Simulation summary

optB88-vdW run on TaBiSr₂O₆ in No. 148 (remark: doubtful) finished: electron band mass = 0.53 m₀